First-principles data

* europium beryllium arsenide (EuBe$_{2}$As$_{2}$) in P-3m1: r²SCAN net spin moment 1.4 μB per atom
* LaNi2Sn2 in I4/mmm: r²SCAN average volume per atom 20 Å3/atom
* La2CoIrO6 in P21/c: PBE+U net spin moment 0.2 μB per atom
* Na$_{5}$Pd$_{6}$Pb$_{3}$ intermetallic in Cm: r²SCAN mass density 7.67 g/cm^3, energy of cohesion 3.00 eV atom⁻¹, total DOS at the Fermi energy 0.35 per eV per atom